SCAN gives rutile SnO2 (space group P42/mnm) an energy relative to the Cc structure of -514.4 meV/atom.